## Ag₃RuF₇ (Cm, no. 8)
DFT-r2SCAN results
elastic modulus c11: 71.6 GPa
elastic modulus c12: 42.8 GPa
elastic modulus c13: 40.7 GPa
elastic modulus c22: 57.2 GPa
elastic modulus c23: 39.4 GPa
elastic modulus c33: 90.6 GPa

## Sr₃Fe₂O₅ (Immm, no. 71)
r2SCAN+U results
elastic modulus c11: 151 GPa
elastic modulus c12: 48.4 GPa
elastic modulus c13: 47.8 GPa
elastic modulus c22: 221 GPa
elastic modulus c23: 115 GPa
elastic modulus c33: 221 GPa